Calculated properties

When a nearest-neighbor V(La)–N(O) pair in A-La2O3 (charge state +2, at the O site coordinated by 4 La at 2.37–2.45 Å) is calculated with r2SCAN (remark: such values missed their lab check, which had only other elements), the La 3d initial-state CLS (binding-energy scale, perfect-crystal reference) of one atom at a distance of 3.2 Å from the defect centre is 0.24 eV, the La 3d initial-state CLS (binding-energy scale, perfect-crystal reference) of one atom at a distance of 3.4 Å from the defect centre is 0.22 eV, the La 3d initial-state CLS (binding-energy scale, perfect-crystal reference) of one atom at a distance of 3.5 Å from the defect centre is 0.16 eV, the La 3d initial-state CLS (binding-energy scale, perfect-crystal reference) of one atom at a distance of 3.9 Å from the defect centre is 0.20 eV, the La 3d initial-state CLS (binding-energy scale, perfect-crystal reference) of one atom at a distance of 4.0 Å from the defect centre is 0.28 eV and the La 3d initial-state CLS (binding-energy scale, perfect-crystal reference) of one atom at a distance of 4.5 Å from the defect centre is 0.35 eV.